DFT results

Within r2SCAN, Bi on Al's site in 2H-AlN (charge +2) is found to have a Bi self-force constant along the softest principal axis of 27.5 eV/Å², an intermediate principal on-site spring constant k<sub>mid</sub> of bismuth of 31.4 eV/Å² and an on-site force constant of Bi along the stiffest direction of 31.4 eV/Å².